First-principles data

WC gives cubic InAu3 (Fm-3m) (remark: doubtful: the cell and its end members may not have kept one structure) an energy of mixing from Au and In in the Im-3m structure of -114.8 meV/atom.